NdRu2Si2 (I4/mmm)
functional: DFT (r2SCAN)
mean atoms-in-molecules (AIM) basin volume for Nd: 18.5 Å3
mean atoms-in-molecules (AIM) basin volume for Ru: 19.4 Å3
mean atoms-in-molecules (AIM) basin volume for Si: 14.6 Å3

CaSb10O10S6 (C2/c)
functional: DFT (r2SCAN)
bulk modulus B: 27 GPa

ordered BaAu2Ge0.5Si1.5 (P-4m2)
functional: DFT (r2SCAN)
Drude plasma frequency: 4.80 eV
rms electron group velocity at E_F: 6.77 ×10⁵ m/s
product of resistivity and mean free path: 15.1 ×10⁻¹⁶ Ω m²
minimum plasma frequency: 3.32 eV
maximum plasma frequency: 5.39 eV
ρλ product along the best axis: 11.8 ×10⁻¹⁶ Ω m²

Gd3Ni2 (C2/m)
functional: DFT (r2SCAN)
fractional change in magnetic moment per fractional change in volume: 0.27
inverse volume compressibility: 55.1 GPa

Cu2Mn2O7 (Fdd2)
functional: r2SCAN+U
copper electric field gradient (V_zz): -14.7 ×10²¹ V/m²
Cu quadrupolar asymmetry parameter η_Q: 0.04
modulus of the copper nuclear quadrupole coupling e²Qq/h: 78.3 MHz
maximum copper nuclear quadrupole resonance (NQR) frequency: 39.2 MHz
manganese electric field gradient (V_zz): -2.45 ×10²¹ V/m²
Mn quadrupolar asymmetry parameter η_Q: 0.35

LaMgCdGe2 (I-4m2)
functional: DFT (r2SCAN)
R at λ = 450 nm: 49 %
R at λ = 550 nm: 56 %
R at λ = 633 nm: 57 %
R at λ = 650 nm: 56 %

Ag3Cl2F (Cmc21)
functional: r2SCAN shifted to the HSE06 gap
refractive index along the a axis at 589 nm: 2.08
index of refraction along b at a wavelength of 589 nm: 2.07
index of refraction along c at a wavelength of 589 nm: 2.08

K2TlAgCl5 (P4/mmm)
functional: r2SCAN+rVV10
nearest-neighbour bond length d(Ag–Cl): 2.42 Å
nearest-neighbour bond length d(Tl–Cl): 2.90 Å
nearest-neighbour bond length d(K–Cl): 3.23 Å

Mg4Ag3In (P4/mmm)
functional: DFT (r2SCAN)
bare intraband plasma frequency ħω_p: 7.15 eV
lowest unscreened intraband plasma energy over electric-field directions: 7.02 eV
energy of the lowest-lying plasmon: 9.85 eV
LSPR quality factor −ε′/ε″ (λ = 633 nm): 1.5
solar absorptance α_s (opaque): 19 %
visible transmittance T_vis at a film thickness of 10 nm: 19 %

Ba2PtZn7 (P-4m2)
functional: DFT (r2SCAN)
formation energy per atom: -0.30 eV atom⁻¹

Ir2PtZn4 (Cmmm)
functional: DFT (r2SCAN)
theoretical energy band gap: 0.00 eV

CaRu4P3 (P4/mmm)
functional: DFT (r2SCAN)
interband imaginary permittivity ε″ at 0.5 eV: 75
interband imaginary permittivity ε″ at 0.75 eV: 47
interband imaginary permittivity ε″ at 1 eV: 28
interband imaginary permittivity ε″ at 1.25 eV: 19
interband imaginary permittivity ε″ at 1.5 eV: 16
interband imaginary permittivity ε″ at 2 eV: 10

NaInSiF6 (P312)
functional: DFT (r2SCAN)
V/N: 16.1 Å³/atom

FrKSe5 (Cm)
functional: r2SCAN+rVV10
mean Bader effective charge Q_B of Fr: 0.80 e
mean Bader effective charge Q_B of K: 0.82 e
mean Bader effective charge Q_B of Se: -0.32 e

TlGeClF6 (P1)
functional: DFT (r2SCAN)
chlorine electric field gradient (V_zz): 24.5 ×10²¹ V/m²
Cl quadrupolar asymmetry parameter η_Q: 0.73
modulus of the chlorine nuclear quadrupole coupling e²Qq/h: 48.4 MHz
maximum chlorine nuclear quadrupole resonance (NQR) frequency: 26.3 MHz

K6Po2Se (Immm)
functional: r2SCAN+rVV10
theoretical smallest same-k valence-to-conduction gap with SOC: 1.55 eV